Computed values

When paraelectric hexagonal MnYO3 (P63/mmc) is calculated with r2SCAN+U, the bulk modulus is 171 GPa. We ran r2SCAN+rVV10 on K2CeBr4Cl2 (C2/m) and found that its mean Bader basin volume (K) is 23.4 Å³, its mean Bader basin volume (Ce) is 18.0 Å³, its mean Bader basin volume (Br) is 40.0 Å³ and its mean Bader basin volume (Cl) is 34.3 Å³. When Au4Cs5Cl (Immm) is calculated with r²SCAN, the volume is 47 Å³/atom. We ran r²SCAN on MgIr4B4 (P42/n) and found that its formation energy is -0.4 eV/atom.